Computed values

compound	case	theory	remark	result
the reaction TiCpCl3(g) + 15/2 [AlH(CH3)2]2(g) → Al3Ti(s) + AlCp(g) + 10 Al(CH3)3(g) + AlCl3(g) + 15/2 H2(g)	-	ωB97M-V with measured sublimation enthalpies and rev-vdW-DF2's formation energy of the solid	this method missed its lab check	ΔH_298K for the reaction 4.49 eV
gaseous WOF4(AsH3)	name: (arsine)tetrafluorooxotungsten	binary-encounter-Bethe (BEB) theory on Hartree-Fock orbitals with an ωB97M-V threshold	not checked against measurements; Hartree-Fock's electronic state may differ from DFT's	total electron-impact ionization cross section at 100 eV 12.2 Å²; total electron-impact ionization cross section at 200 eV 10.7 Å²; total electron-impact ionization cross section at 500 eV 6.90 Å²; total electron-impact ionization cross section at 1000 eV 4.35 Å²